Calculated properties

Formula; Space group; System; Theory; Mean transverse strain [%]
HfSn₂SSe₅; P3m1, no. 156; ε_[1-100] = -1.5%, uniaxial; HSE06+D3; 0.346